| Formula | Space group | Theory | V/N [A^3/atom] |
|---|---|---|---|
| ordered Cs₀.₅Rb₀.₅LaO₂ | P6̄m2, #187 | HSE06 | 20.4 |
| NiAgIr₃ intermetallic | Cm, #8 | r²SCAN | 14.2 |
| Sc2Y2GaAs5 | R-3m | r²SCAN | 21.9 |
| Ga₄SbBi₃ | R3m, #160 | GGA-PBEsol | 30.9 |